Simulation summary

Q: What does CCSD(T) with measured sublimation enthalpies give for the reaction Ru(Me-amd)2(CO)2(g) + 2/5 (CH3)3CNH2(g) → Ru(s) + 16/5 CH3NHCHCH2(g) + 2 CO(g) + 3/5 N2(g) (Me-amd: N,N'-dimethylacetamidinate)?
A: The enthalpy of reaction at 298 K is 2.84 eV.

Q: What does ωB97M(2) with measured sublimation enthalpies give for the reaction 3 MoO2I2(g) + SiH(CH3)3(g) → Mo(s) + 2 MoOI3(g) + SiO(g) + 3 CO(g) + 5 H2(g) (remark: the same calculation in ωB97M-V missed its lab check)?
A: The enthalpy of reaction at 298 K is 6.82 eV.